Computed values

formula  symmetry  system  functional  remark  transverse orbital magnetoresistance ratio averaged over three axes for field times mean free path of 100 T nm [%]  transverse orbital magnetoresistance ratio averaged over three axes for field times mean free path of 1000 T nm [%]  relative resistivity change from orbital motion in a longitudinal magnetic field, averaged over three axes at Bℓ = 100 T nm [%]  relative resistivity change from orbital motion in a longitudinal magnetic field, averaged over three axes at Bℓ = 1000 T nm [%]
Li₅In₄  P3̄m1, trigonal  r2SCAN-optimized geometry  LAK + Boltzmann transport with a constant mean free path  not checked against measurements  1.7  33  0.84  27
Pd5Cu5B2  F-43m  r2SCAN structure  PBEsol + Boltzmann transport with a constant mean free path  not checked against measurements  5.1  82  1.1  15